First-principles data

* Ga4CaO7 [C2/c]: r2SCAN (remark: doubtful) m_h* (harmonic average over directions) 1.821 m_e
* Ag2Co3Ti2 [R3m]: EAM (force field) elastic tensor component C44 43.99 GPa, Poisson's ratio (Hill) 0.345, polycrystalline P-wave velocity 5.078 km s⁻¹, S-wave velocity of the polycrystalline material 2.467 km s⁻¹, θ_D^el 336.1 K
* ZrTa2Sr3O9 [P-3m1]: r2SCAN elastic tensor component C33 267.3 GPa, elastic tensor component C44 116.6 GPa, Poisson's ratio (Hill) 0.301, polycrystalline P-wave velocity 6.531 km s⁻¹, S-wave velocity of the polycrystalline material 3.485 km s⁻¹, θ_D^el 487.0 K
* AuSbS [C2/m]: PET-OMAD-S (machine-learned potential) average volume per atom 22.8 Å^3/atom